With r2SCAN+rVV10//rev-vdW-DF2, we obtain for Mo–ligand bond scission in Mo(CH3C(CH2)(CH3)N)* forming Mo* and CH3C(CH2)(CH3)N* on Mo3Si(110) with Si termination (remark: this method puts whole depositions too far uphill) a reaction energy at infinite separation of the adsorbed species of 0.30 eV.
With scalar-relativistic r2SCAN, we obtain for the helium–rhodium neutral-atom pair in isolation (lowest electronic state found, the interaction energy over the bare nuclei's repulsion) (remark: not checked against measurements) a screening function φ(0.3 Å) of 0.185, a screening function φ(0.35 Å) of 0.151, a screening function φ(0.4 Å) of 0.122, a screening function φ(0.45 Å) of 0.0979, a screening function φ(0.5 Å) of 0.0791 and a screening function φ(0.6 Å) of 0.0524.
Calculations on the layered hexagonal polymorph of GaN (kept unbuckled) with beryllium on 6.25% of the metal sites and 2.08% of the nitrogen sites vacant for charge balance (stress-free, one quasi-random Ga45Be3N47 cell) with r2SCAN+rVV10 yield an effective coordination number of gallium of 3.6, an average bond distance of Ga to its bonded neighbors of 1.940 angstrom, an effective coordination number of beryllium of 3.0, an average bond distance of Be to its bonded neighbors of 1.732 angstrom, an effective coordination number of nitrogen of 3.5 and an average bond distance of N to its bonded neighbors of 1.919 angstrom.
With r2SCAN + T-matrix and Boltzmann transport, we obtain for the point defect W_Si in 4H-SiC (4H polytype, quasi-cubic (k) Si site, charge +2, no free-carrier scattering, averaged over directions) (remark: this method missed its lab check on dopants that give free carriers; the defect's scattering is probably a little low; rough, as it's largely extrapolated to long waves) a phonon thermal conductivity at 300 K and a defect density of 1 × 10²¹ cm⁻³ of 37.2 W/(m K).
With scalar-relativistic CCSD(T), we obtain for an isolated pair of neutral Sr and Tl atoms (lowest electronic state found, spin-unrestricted) (remark: unlike r2SCAN's) a N↑ − N↓ at 0.6 Å separation of 3 and a N↑ − N↓ at 2.8 Å separation of 1.
With DD-RSH-CAM, we obtain for the point defect B_i in ordered In0.125Al0.875N (#8) (an ordered alloy) (remark: a lower state may be missing; this method missed its lab check) a (0/-1) thermodynamic transition level above the valence band edge of 4.76 eV and a (0/-1) thermodynamic transition level below the conduction band edge of 0.46 eV.
Calculations on one HF molecule on free-standing monolayer h-BN with a four-atom hole (one N and its three neighbours) whose 6 rim atoms are replaced by O (in its physisorption well) with r2SCAN+rVV10 yield an out-of-plane distance of the mass center from the middle plane of the sheet of 2.03 angstrom, a COM-to-defect-center distance projected onto the sheet plane of 0.88 angstrom, an angle between the line from the molecule's F to its H and the normal that points away from the sheet of 160 degrees, a Bader net charge Q_mol on the molecule of -0.03 e, a closest H(molecule)···O(sheet) contact of 2.04 angstrom and a F-H bond length in the molecule of 0.942 Å.
Calculations on an O atom (bonded to 2 In and 2 Ga at 1.89 to 2.47 Å) in non-crystalline In–Ga–Zn oxide with [In]:[Ga]:[Zn] = 3:1:1 (defect-free, quenched sample 4) with HSE06 on r2SCAN geometries (remark: such values missed their lab check; a learned potential made the glass) yield a C_Q(¹⁷O) of 3.76 MHz.